Computed values

crystal & space group & system & measured & theory & IP [eV] \\
\hline
RbNaLi$_2$O$_2$(100) & Pmn2$_1$ & 6.9 Å thick film & - & SCAN & 3.01 \\
aluminium nitride (AlN) & Fm-3m & (110)-oriented surface, 22.9 Å thick film & AlN (P63mc): ionisation energy = 9.5 eV (air-exposed epitaxial film, unchanged after sputter and anneal, synchrotron ARUPS) & DFT-LDA & 4.77 \\
alpha-HGaO$_2$(010) & Pnma & 4.5 Å thick film & - & GGA-PBEsol & 8.44 \\
B$_2$AlAsSb$_2$(11-20) & P3m1 & 3.8 Å thick film & - & GGA-PBE & 5.08 \\